Computed values

Calculations on C$_{16}$H$_{13}$N$_3$O$_2$ (space group P-1, no. 2) with r2SCAN+rVV10 yield a heat of formation of 0.0 eV per atom.

With r2SCAN, we obtain for tetragonal YMn2Si2 (space group #139) a mean net atomic charge of Y from Bader analysis of 1.68 e, a mean net atomic charge of Mn from Bader analysis of 0.13 e and a mean net atomic charge of Si from Bader analysis of -0.97 e.

With r2SCAN, we obtain for silver gold sulfide (AgAuS$_4$) (space group P2/c, no. 13) a NN S–S separation of 2.06 Å, an Au–S nearest-neighbor distance of 2.39 Å and an Ag–S nearest-neighbor distance of 2.55 Å.

With r2SCAN+rVV10, we obtain for Rb3K4AgBr8 (space group C2/m) a hole effective mass along the c axis of 4.7 mₑ and a m$_h$* along b of 12 mₑ.

With r2SCAN, we obtain for zirconium indium tin carbide (Zr$_4$InSnC$_2$) (space group P-6m2, no. 187) a Sn 5s orbital occupancy per atom of 1.4, a barycentre of the filled part of the Sn 5s band referenced to the Fermi energy of -7.66 eV, a Sn 5p orbital occupancy per atom of 2.8, a barycentre of the filled part of the Sn 5p band referenced to the Fermi energy of -3.00 eV, a C 2p orbital occupancy per atom of 3.3 and a barycentre of the filled part of the C 2p band referenced to the Fermi energy of -3.39 eV.

Calculations on barium ruthenium oxide (Ba$_2$Ru$_3$O$_8$) (space group C2/m, no. 12) with r2SCAN yield a maximum integrated spin magnetization within an atomic sphere of 1.01 μB.

Calculations on In(SeO$_3$)F (space group P2$_1$/m, no. 11) with r2SCAN yield a m$_e$* of 0.60 mₑ.

With r2SCAN shifted to the HSE06 gap+SOC, we obtain for tungsten telluride (WTe$_2$) (space group P-6m2, no. 187) a RI (long-wavelength limit) of 3.72, an optical dielectric constant of 13.8, a refractive index n (λ = 589 nm) of 4.14, an optical birefringence (λ → ∞) of 0.837, a Δn at 589 nm of 0.769 and a threshold energy for direct absorption of 1 per micrometer of 1.14 eV.